Calculated properties

## K2PaIr3O12 (C2)
DFT (r2SCAN) results
magnetic moment: 0.00 μB per atom

## LaNiPdGa (P-3m1)
DFT (r2SCAN) results
resistivity times mean free path along worst axis: 22.3 ×10⁻¹⁶ Ω m²

## Rb3AcPu2Te6 (C2/m)
r2SCAN+rVV10 results
site moments (Pu): 4.98 μB

## NaSr2OsO6 (P-1)
hybrid DFT (HSE06) results
calculated least direct gap: 0.75 eV

## YCo3Si2 (P6/mmm)
DFT (r2SCAN) results
field gradient Vzz (Si): -3.80 ×10²¹ V/m²
field gradient's asymmetry (Si): 0.00

## C13H13NO3S (P-1)
r2SCAN+rVV10 shifted to the HSE06 gap results
onset of direct absorption at 1 per μm: 4.79 eV
calculated onset above band gap: 0.02 eV
onset of direct absorption at 10 per μm: 4.92 eV
direct absorption at 589 nm: 0.00 per μm
efficiency of an ideal solar cell 0.5 μm thick by direct absorption: 0.0 %

## FeCu3 (P4/mmm)
DFT (r2SCAN) results
electrons per atom (filled shells, Fe 3d): 6.7
band centre from the Fermi level (filled shells, Fe 3d): -2.87 eV
electrons per atom (filled shells, Cu 3d): 9.8
band centre from the Fermi level (filled shells, Cu 3d): -3.11 eV

## Y2MnNpO8 (C2/m)
r2SCAN shifted to the HSE06 gap results
calculated onset above band gap: 0.30 eV
onset of direct absorption at 10 per μm: 3.48 eV
direct absorption at 589 nm: 0.00 per μm
efficiency of an ideal solar cell 0.5 μm thick by direct absorption: 7.6 %

## BiIn2GaS6 (P21/m)
r2SCAN+rVV10 results
calculated least direct gap slope with log volume: -0.23 eV
hydrostatic bulk modulus: 41.4 GPa

## YAgAu (I4mm)
DFT (r2SCAN) results
absorption of a small sphere in water (400 to 700 nm): 18 μm²/μm³
absorption of a small sphere in water (700 to 1350 nm): 6.0 μm²/μm³

## BaCuGe (P-6m2)
DFT (r2SCAN) results
field gradient Vzz (Ba): -12.9 ×10²¹ V/m²
field gradient's asymmetry (Ba): 0.00
quadrupole coupling size (Ba): 73.7 MHz
highest NQR line (Ba): 36.9 MHz
field gradient Vzz (Cu): 2.85 ×10²¹ V/m²
field gradient's asymmetry (Cu): 0.00

## Cs2HgNpBr6 (Pmmn)
r2SCAN+U results
energy above hull: 96 meV/atom
density: 4.03 g/cm³

## MgNiMn3O8 (R-3m)
r2SCAN+U results
electron effective mass: 1.50 electron masses

## Na2AgRhO4 (P2/m)
DFT (r2SCAN) results
formation energy: -1.08 eV per atom

## NaAg3VSe4 (P-43m)
r2SCAN+rVV10 results
nearest neighbours (V–Se): 2.42 Å
nearest neighbours (Ag–Se): 2.60 Å
nearest neighbours (Na–Se): 2.94 Å

## LaMg5 (P6/mmm)
DFT (r2SCAN) results
remark: metallic, and in good metals electrons carry most of the heat
bulk over shear modulus: 1.45
longitudinal sound speed: 5.21 km/s
transverse sound speed: 3.12 km/s
mean sound speed: 3.46 km/s
Debye temperature: 346 K
minimum lattice thermal conductivity: 0.72 W/(m K)

## ZrW3Fe8 (P3m1)
DFT (r2SCAN) results
remark: metallic, and in good metals electrons carry most of the heat
bulk over shear modulus: 1.80
longitudinal sound speed: 5.36 km/s
transverse sound speed: 3.03 km/s
mean sound speed: 3.37 km/s
Debye temperature: 422 K
minimum lattice thermal conductivity: 1.1 W/(m K)

## K4BaSi3O9 (Ama2)
DFT (r2SCAN) results
electrons per atom (filled shells, K 3p): 6.0
band centre from the valence band top (filled shells, K 3p): -11.73 eV
electrons per atom (filled shells, Ba 5p): 5.9
band centre from the valence band top (filled shells, Ba 5p): -10.13 eV
electrons per atom (filled shells, Si 3p): 1.0
band centre from the valence band top (filled shells, Si 3p): -3.86 eV

## Rb5GaI6 (C2/m)
r2SCAN+rVV10 results
field gradient Vzz (Ga): -0.057 ×10²¹ V/m²
field gradient's asymmetry (Ga): 0.13
quadrupole coupling size (Ga): 0.234 MHz
highest NQR line (Ga): 0.117 MHz

## Pt2Ag3Au2 (C2/m)
DFT (r2SCAN) results
interband ε2 (0.5 eV): 78
interband ε2 (0.75 eV): 39
interband ε2 (1 eV): 27
interband ε2 (1.25 eV): 22
interband ε2 (1.5 eV): 22
interband ε2 (2 eV): 17

## Y6AgAl2 (Immm)
DFT (r2SCAN) results
volume: 27.9 Å³ per atom

## YNiIn4 (Cmcm)
DFT (r2SCAN) results
states at the Fermi level: 0.30 per eV per atom

## Y2CoF8 (C2/m)
hybrid DFT (HSE06) results
sizes of the largest moments within atomic spheres (Co): 2.61 μB

## Li3Y(BO3)2 (P21/c)
r2SCAN shifted to the HSE06 gap results
onset of direct absorption at 1 per μm: 7.63 eV
calculated onset above band gap: 0.65 eV
onset of direct absorption at 10 per μm: 8.18 eV
direct absorption at 589 nm: 0.00 per μm
efficiency of an ideal solar cell 0.5 μm thick by direct absorption: 0.0 %

## Ga2GeSe6 (C2/c)
r2SCAN+rVV10 results
electron mass (at 24° from [101]): 0.75 m_e
electron mass (at 15° from [10−1]): 1.4 m_e
electron mass (along b): 2.3 m_e

## MnIn2SnI6 (R3)
r2SCAN+U+rVV10 results
sizes of spin moments (with spin-orbit coupling, Mn): 4.59 μB

## Fe2Pd6Au (C2/m)
DFT (r2SCAN) results
states at the Fermi level: 0.63 per eV per atom

## Ba3YTi2O9 (P-3m1)
DFT (r2SCAN) results
resistivity times mean free path along worst axis: 147 ×10⁻¹⁶ Ω m²
spin polarisation of current: -100 %

## SrAu2Te2 (P-3m1)
r2SCAN+rVV10 results
reflectance (450 nm): 39 %
reflectance (550 nm): 35 %
reflectance (633 nm): 34 %
reflectance (650 nm): 34 %

## CsLiHfS3 (Cmcm)
DFT (r2SCAN) results
field gradient Vzz (Cs): 10.4 ×10²¹ V/m²
field gradient's asymmetry (Cs): 0.31
quadrupole coupling size (Cs): 0.863 MHz
highest NQR line (Cs): 0.183 MHz
field gradient Vzz (Li): -0.029 ×10²¹ V/m²
field gradient's asymmetry (Li): 0.57

## C12H17PS (P1)
r2SCAN+rVV10 results
electron density of states mass: 9.1 m_e
effective density of conduction states at 300 K: 6.9e+20 per cm³
distance to the next conduction band: 0.07 eV
hole mass: 8.6 m_e
hole density of states mass: 11 m_e
effective density of valence states at 300 K: 9.4e+20 per cm³

## Ca8Mg2Pt (C2/m)
DFT (r2SCAN) results
bulk modulus: 24 GPa